[r2SCAN meta-GGA] GaNi4Sc (space group F-43m, cubic), neutral Ga vacancy defect, 24-atom cell: density of states within about 0.4 eV of the Fermi energy = 0.752 states/eV per atom
[SOGGA] Ga2Nb5Sb (space group I4/mcm, tetragonal), neutral Sb vacancy defect, 32-atom cell: density of states within about 0.4 eV of the Fermi energy = 0.616 states/eV per atom
[HSE06 hybrid DFT] Pt7Sn (space group Fm-3m), neutral Pt-on-Sn antisite, 32-atom cell: density of states within about 0.4 eV of the Fermi energy = 0.905 states/eV per atom
[DFT (PBEsol)] TaTlCsCl6 (space group P3m1, trigonal): density of states within about 0.4 eV of the Fermi energy = 0.740 states/eV per atom, arithmetic mean of the Voigt and Reuss shear moduli = 5.80 GPa, Hill Young's modulus EH = 14.83 GPa, maximum zone-centre phonon frequency ω_max of the modelled cell = 339.2 1/cm, Poisson's ratio (Voigt–Reuss–Hill average) = 0.278, polycrystalline longitudinal sound velocity = 1.987 km s⁻¹